Simulation summary

Compound  Space group  Case  Functional  Remark  Highest zone-center phonon frequency [cm-1]
Co1 Fe1 Ge2 Sc1  I4̄m2  -2.25% biaxial strain in the (001) plane  PBEsol  without LO-TO splitting  349